Calculated properties

Compound & Case & Theory & Mean bond length from Hf to the ligand's sulfuryl O [Å] & d_avg(Hf–OH) [Å] & Mean Hf–O(water) bond distance [Å] & Count of donated hydrogen bonds to outer-sphere water & Number of H-bonds accepted by the solute from the outer waters \\
\hline
aqueous [Hf(CH3O3S)(OH)3(H2O)2] & octahedral, singlet, ligand bound by 1 sulfuryl O; ligand, in any protonation state: methanesulfonate & B3LYP-D4/C-PCM with 12 explicit outer waters & 2.193 & 2.024 & 2.259 & 4 & 7 \\